* hydroxylated α-Al2O3 (0001) facet with bridge-bonded OH at a surface concentration of 15.3/nm², Al atom (in CH2Al; bonded to C, and to 3 O of the surface) of the adsorbed product of the step O-AlMe2* → O-Al(CH2)* + CH4 (earlier: AlMe3 monomer binds at O-H and loses Me as CH4), coverage 0.73 × 10¹⁴ cm⁻²: r²SCAN+rVV10 (remark: the product may have lower forms) bond length Al-C 1.85 Å, shortest bond length Al-O (to the surface) 1.81 Å, longest bond length Al-O (to the surface) 1.91 Å, height above the adsorbate-free surface's top heavy atom 1.2 Å
* hydroxylated ZnO(10-10) surface of wurtzite with 3.0 terminal OH, 3.0 bridging OH and 3.0 H2O molecules per nm², Al atom (in C2H6Al; bonded to 2 C, and to 2 O of the surface) of the adsorbed product of the step O-H* + AlMe3 → O-AlMe2* + CH4, coverage 0.75 × 10¹⁴ cm⁻²: r²SCAN+rVV10 (remark: the product may have lower forms) bond length Al-C 1.96 Å, shortest bond length Al-O (to the surface) 1.80 Å, longest bond length Al-O (to the surface) 1.88 Å, height above the adsorbate-free surface's top heavy atom 1.2 Å